compound & system & theory & remark & result \\
\hline
polar orthorhombic (Pca21) ZrO2 with La on 3.12% of the cation sites, Gd on 3.12% of the cation sites and compensating vacancies on 1.56% of the O sites & stress-free, one quasi-random Zr30LaGdO63 cell & HSE & not checked against measurements & B$_{VRH}$ 196 GPa; modulus of rigidity (Hill average) 99 GPa \\
low-density a-InGaZnO$_4$ (ρ = 5.53 g/cm³) & O atom (bonded to 2 In and 1 Ga; 2.15 Å from the defect) at interstitial H (charge -1; as a hydroxyl; nearest metals In at 2.5 Å, Ga at 2.5 Å, Ga at 2.6 Å, Zn at 2.6 Å and In at 3.1 Å) & r²SCAN & such values missed their lab check; a learned potential made the glass; metals trap two of the electrons, and in HSE06 such forms are almost never as stable as charge +1; includes a lasting rearrangement of the glass & ¹⁷O C_Q 5.44 MHz; quadrupolar asymmetry 0.64 \\